DFT results

rev-vdW-DF2 gives SnSTe (Pm) (Pm site ordering, fraction of unlike pairs = 43%) (remark: doubtful: a label or description may not fit the structure that was computed) a density of states within about 0.4 eV of the Fermi level of 0.361 states/eV per atom and an energy relative to the Aem2 order of -38.76 meV/atom.